Computed values

| crystal | symmetry | method | average Ba Bader charge [e] | average V Bader charge [e] | average O Bader charge [e] | average Cl Bader charge [e] |
|---|---|---|---|---|---|---|
| hexagonal V3Ba5O12Cl | P63/m | DFT-r2SCAN | 1.64 | 2.22 | -1.17 | -0.82 |